Calculated properties

* Al3In (I4/mmm): DFT-PBEsol resistivity times mean free path, ρλ (in the basal plane) 5.348 10⁻¹⁶ Ω m², resistivity times mean free path, ρλ (along c) 5.085 10⁻¹⁶ Ω m², energy of mixing from In and Al in the I4/mmm structure 136.6 meV/atom